Compound & Case & Theory & Remark & Result \\
\hline
β-Si3N4(0001) with 6.0 NH2 and 6.0 NH per nm² & reaction N-Hf(C5H5)(NMe2)2* + NH3 + NH3 → N-Hf(C5H5)(NH2)(NMe2)* + HNMe2 + NH3 (co-reactant's ligand exchange; following N-H* + HfCp(NMe2)3 → N-Hf(C5H5)(NMe2)2* + HNMe2; the grafted Hf is bonded to one NH of the surface), 1.50 nm² cell & r2SCAN+rVV10 & - & H-N distance at the transition state (a bond that the reaction forms, shorter of two) 1.11 Å; H-N distance at the transition state (a bond that the reaction forms, longer of two) 1.44 Å; Hf-N distance at the transition state (a bond that the reaction forms) 2.29 Å; N-H distance at the transition state (a bond that the reaction breaks, shorter of two) 1.19 Å; N-H distance at the transition state (a bond that the reaction breaks, longer of two) 1.57 Å; Hf-N distance at the transition state (a bond that the reaction breaks) 2.35 Å \\
α-cristobalite SiO$_2$(101) terminated by 4.9 non-geminal single silanol groups per nm² & reaction Mg-O-H* + Hf(NMe2)4 → Mg-O-Hf(NMe2)3* + HNMe2 (next cycle's ligand exchange; following O-H* + MgCp2 → O-Mg(C5H5)* + CpH and then O-Mg(C5H5)* + H2O → O-Mg(OH)* + CpH; the grafted Mg is bonded to two O and one OH of the surface), 1.63 nm² cell & r2SCAN+rVV10 & the reference surface relaxed to a lower form & H-N distance at the transition state (a bond that the reaction forms) 1.41 Å; Hf-O distance at the transition state (a bond that the reaction forms) 2.15 Å; O-H distance at the transition state (a bond that the reaction breaks) 1.13 Å; Hf-N distance at the transition state (a bond that the reaction breaks) 2.21 Å; lower bound on the transition state's imaginary frequency 790 cm-1 \\
hydroxylated α-Al2O3(0001), with 15.3 bridging OH per nm² & reaction O-H* + SiMe3(NC4H8) → O-SiMe3* + pyrrolidine (first ligand exchange), 1.37 nm² cell & r2SCAN+rVV10 & - & H-N distance at the transition state (a bond that the reaction forms) 1.03 Å; Si-O distance at the transition state (a bond that the reaction forms) 1.87 Å; O-H distance at the transition state (a bond that the reaction breaks) 2.20 Å; Si-N distance at the transition state (a bond that the reaction breaks) 1.95 Å; lower bound on the transition state's imaginary frequency 32 cm-1 \\